Simulation summary

compound  symmetry  case  functional  result
Mn7FeNi8 intermetallic  Fmmm  -  GGA-PBE  near-Fermi-level density of states (DOS, window half-width ≈ 0.4 eV) 0.816 states/eV per atom; spin polarisation near the Fermi level -49.62 %; largest local magnetic moment (spin contribution) 3.462 μB
TiSn3S4Se4  C2/m  +2% biaxial strain in the (010) plane  DFT-LDA  near-Fermi-level density of states (DOS, window half-width ≈ 0.4 eV) 0.334 states/eV per atom; strain energy Es 4.148 meV atom⁻¹; avg. in-plane stress (+ = tension) 1.359 GPa
AuSb2GaTe5  P3m1  -  DFT-LDA  near-Fermi-level density of states (DOS, window half-width ≈ 0.4 eV) 0.437 states/eV per atom
W3MoSi8  P2/m  +3% biaxial strain in the (010) plane, other dimensions held  GGA-PBEsol  near-Fermi-level density of states (DOS, window half-width ≈ 0.4 eV) 0.164 states/eV per atom; strain energy Es 41.67 meV atom⁻¹; avg. in-plane stress (+ = tension) 15.38 GPa